Computed values

Q: What does RPBE-D3//r²SCAN+rVV10 give for SiH2Cl2 adsorbed on GaN(10-10) carrying a single NH2 on every top-layer Ga and a single H on every top-layer N (undissociated, 1.01 molecules/nm²) (remark: not checked against measurements)?
A: The adsorption energy (negative if bound) is -1.07 eV.